Simulation summary

Within r2SCAN+U, Ca2Cr5O10 [P-1] is found to have a calculated density of 4.10 g/cm³.